Simulation summary

| crystal | space group | system | functional | remark | result |
|---|---|---|---|---|---|
| diamond cubic Si | - | substitutional Zn impurity adjacent to a substitutional In impurity, charge -1, atom: Zn with 3 Si at 2.32 Å and 1 In at 2.85 Å, part of the defect | PBEsol ΔSCF on r2SCAN geometries | such values missed their lab check, which had only other elements; one k-point can split like atoms by about 0.3 eV; less sure, as charge may have moved towards the hole | Zn 2p core-level shift with respect to Zn_Si in the -2 charge state 0.87 eV |
| non-crystalline InGaZnO₄ formed by cooling at 3 kelvin per picosecond | - | O atom (bonded to 1 In and 2 Ga; 2.65 Å from the defect) at an O vacancy holding two H (charge +2; as one H on metal and a hydroxyl; the missing O was bonded to 2 In and 1 Zn; nearest metals In at 2.1 Å, Zn at 2.1 Å, In at 2.2 Å, Ga at 2.9 Å and Zn at 3.4 Å) | r2SCAN | not checked against measurements; a learned potential made the glass; without the cell's charged background, about 0.2 eV higher per unit of positive charge; with the core hole its sign may differ | O 1s XPS binding energy shift (initial-state approximation) referenced to the mean of all O sites in the defect-free film 0.15 eV; initial-state chemical shift of the O 1s XPS binding energy from the same atom's defect-free value 0.23 eV |
| Pca2_1 Hf₀.₅Zr₀.₅O₂ (011) slab in vacuum (8 cation layers) | - | polar along c, Hf and Zr ordered in alternate layers, after adsorption of 1 HCl on each face of the 37 Å² cell | r2SCAN+rVV10 | not checked against measurements; includes the effect of the field from its faces' net charge; it may have no barrier to the lower form; only metastable | surface excess stress per side of the slab, parallel to the 5.25 Å cell axis (negative if compressive) -1.38 N/m; excess stress per surface transverse to the 5.25 Å cell edge (positive values tensile) -0.28 N/m; magnitude of the excess shear stress per face along the 5.25 Å cell edge 0.07 N/m |
| cubic InP | F4̄3m, No. 216 | native P interstitial, charge +2, spin 1/2, about C3v symmetry, nucleus: In with 4 P at 2.54 to 2.63 Å, 3.42 Å from the atom with the most spin, mean of 3 alike | HSE06 | this charge is never the stable one; the isotropic part lacks core polarization | smallest-magnitude principal value of the ¹¹⁵In hyperfine tensor 76.5 MHz; indium-115 hyperfine tensor eigenvalue with the second-largest absolute value 77.1 MHz; largest-magnitude principal component of the indium-115 hyperfine interaction 96.1 MHz |